First-principles data

NiPd2Fe (space group I4/mmm) | PET-OMat-S (machine-learned potential) | softest optical mode frequency at q = 0 (negative if unstable): 125.9 cm^-1
In3Te2 (space group R-3m) | r²SCAN | average volume per atom: 31 Å^3/atom
Ag2LiPt5 (space group I4/mmm) | r²SCAN | D(E) averaged from about 0.2 eV below to about 0.2 eV above EF: 0.578 states/eV per atom
SrCuSn (space group P63/mmc) | vdW-DF-C09 (remark: doubtful: it relaxed to a cell whose proportions differ from the given one's by over 8%) | bulk elastic modulus: 46 GPa
InGaAl3Sb5 (space group Cm), -0.8% biaxial strain in the (001) plane | PBEsol | average electron effective mass: 0.05 mₑ
Sn3Br4I2 (space group P-3m1), +2% equibiaxial strain in (0001) | ωB97X | calculated lowest direct band-gap energy E_dir: 6.544 eV
SnRu2La2Si (space group P4mm) | PBEsol | formation energy per atom: -0.6 eV/atom
Ti2Hf4SiGe3 (space group Amm2), under uniaxial strain of -1.2% in the [100] direction | HSE06 | D(E) averaged from about 0.2 eV below to about 0.2 eV above EF: 0.535 states/eV per atom | strain energy Es: 1.503 meV per atom | uniaxial tensile stress (negative in compression): -2.382 GPa